Task: estimate the r2SCAN+rVV10 result for tetragonal In2ZrBr6 (#128).
Answer: electron mass (in the ab plane) 2.0 m_e and electron mass (along c) 1.1 m_e

Task: estimate the r²SCAN result for orthorhombic RbHo2Cu3S5 (#63).
Answer: electron mass (along a) 0.30 m_e, electron mass (along c) 1.8 m_e and electron mass (along b) 1.8 m_e

Q: What does r2SCAN+rVV10 give for NaTl2InCl6 (P21/c)?
A: The electron mass (at 3° from the normal to the ab plane) is 0.87 m_e, the electron mass (along b) is 0.96 m_e and the electron mass (at 3° from a) is 1.0 m_e.

Task: estimate the r2SCAN+rVV10 result for orthorhombic CsDyZnS3 (#63).
Answer: electron mass (along a) 0.29 m_e, electron mass (along c) 1.4 m_e and electron mass (along b) 1.8 m_e